MgZrNi2, (010) film, about 10 Å thick (on the ordered crystal's own axes) / BEEF-vdW / density of states within about 0.2 eV of the Fermi level: 0.822 states/eV per atom
GaInCa2N2 in P4mm, No. 99, Cd dopant on a Ga site, 1 out of 4 / MACE-MPA-0 (machine-learned potential) / substitution energy: 0.85 eV
Sr3SSe2 in Immm, No. 71, neutral missing S atom, 30-atom host supercell / r2SCAN meta-GGA / net spin moment of the cell: 0.002 μB / largest spin moment on one atom: 0.000 μB
Al2GaB2As5 in R3m, No. 160, Pb dopant on a Ga site, 1 out of 4 / HSE06 hybrid DFT (remark: doubtful) / net spin moment of the cell: 0.000 μB / largest spin moment on one atom: 0.000 μB
InGa5Al2N2P6 in Cm / r2SCAN meta-GGA / density: 4.060 g/cm³ / mean distance to the nearest neighbour: 2.220 Å / lattice constant a: 24.65 Å / lattice constant b: 3.738 Å / lattice constant c: 6.517 Å / β of the conventional cell: 95.15 °
ScTeI in Pmmn, No. 59, 2D sheet, 1L / DFT-LDA / electron effective mass: 0.59 m_e
Nb3Ta4 in C2/m, No. 12 / DFT (PBEsol) / lattice constant a: 8.014 Å / lattice constant b: 4.634 Å / lattice constant c: 7.149 Å / density: 13.54 g/cm³ / mean distance to the nearest neighbour: 2.816 Å / mean distance from Nb to its 8 nearest neighbours: 2.831 Å
In4CdZn3La4Mg4 in P-43m, No. 215 / PET-MAD-S 1.6 (machine-learned potential) / shear modulus (Hill average): 16.40 GPa / Young's modulus (Hill average): 44.88 GPa / highest zone-centre vibration of the computed cell: 196.6 cm⁻¹ / energy of mixing from MgLaZnIn and MgLaCdIn in the F-43m structure: 0.502 meV/atom / Poisson's ratio (Hill average): 0.369 / longitudinal speed of sound in a polycrystal: 3.619 km/s
ordered Si0.5Ge0.5 in Pmm2, No. 25, neutral missing Si atom (site 1 of 5), Ge-rich case, periodic cell with 64 atoms / r2SCAN meta-GGA (remark: doubtful: a label or description may not fit the structure that was computed) / formation energy: 3.34 eV
dicesium uranium hexabromide (Cs2UBr6) in Fm-3m, No. 225, (111) face, 12.7 Å thick film / r2SCAN meta-GGA (remark: doubtful) / density of states within about 0.2 eV of the Fermi level: 0.542 states/eV per atom / spin polarisation near the Fermi level: 100 %
(110) MnCrVGe surface in F-43m, No. 216, 4.1 Å thick film / r2SCAN meta-GGA (remark: doubtful) / surface energy: 1.66 J/m2
ordered Si0.5Sn0.5 in I2_13, No. 199 / DFT (PBEsol) / density of states within about 0.2 eV of the Fermi level: 0.421 states/eV per atom
(100) Mo5Sc surface in C2/m, No. 12, 4.8 Å thick film / DFT (PBEsol) / surface energy: 3.59 J/m2
AlGa4Co in I4/mcm, No. 140, neutral missing Co atom, 24-atom host supercell / DFT (PBEsol) / density of states within about 0.4 eV of the Fermi level: 0.367 states/eV per atom
(110) Al5NiCoRu3 surface in P4mm, No. 99, 4.2 Å thick film / r2SCAN meta-GGA / calculated band gap: 0.00 eV
Mg2TaN3 in C2/c, (110) surface, 9.9 Å film / HSEsol / calculated smallest direct gap: 2.994 eV